Computed values

* anatase titanium dioxide, vacancy–nitrogen defect pair (VO–NO): hybrid DFT (HSE06) (remark: N_O–v_O(+7) may not be converged; a level of N_O–v_O may be missing; shallow levels aren't counted) max. stable charge state 7 e
* beta-silicon nitride [P63/m, No. 176], vacancy–magnesium defect pair (VN–MgSi): hybrid DFT (HSE06) (remark: shallow levels aren't counted) max. stable charge state 1 e, q_min (most negative stable charge) -3 e
* carbon [Fd-3m, No. 227], silicon–aluminum defect pair (SiC–AlC): hybrid DFT (HSE06) (remark: shallow levels aren't counted) max. stable charge state 1 e, q_min (most negative stable charge) -3 e
* hafnium silicate [I41/amd, No. 141], hydrogen–lanthanum defect pair (H_i–La_Hf): hybrid DFT (HSE06) (remark: shallow levels aren't counted) max. stable charge state 2 e, q_min (most negative stable charge) -2 e